{"compound": "holmium-doped Hf0.5Zr0.5O2 in the polar Pca2_1 phase, Ho on 12.5% of cation sites with compensating V_O on 3.12% of O sites", "system": "no applied stress, random alloy modelled by one Hf14Zr14Ho4O62 SQS, single-domain, axis convention: 1 the longest axis, 3 parallel to P on the fluorite-referenced branch", "method": "HSE", "remark": "not checked against measurements", "piezoelectric coefficient d31 [pm/V]": 1.3, "piezoelectric coefficient d32 [pm/V]": -2.9, "piezoelectric coefficient d15 [pm/V]": 3.1, "piezoelectric coefficient d24 [pm/V]": 8.7}